Simulation summary

At the r2SCAN+U level, LaAc3Fe4O12 (Pmc21) shows a formation energy of -2.85 eV/atom.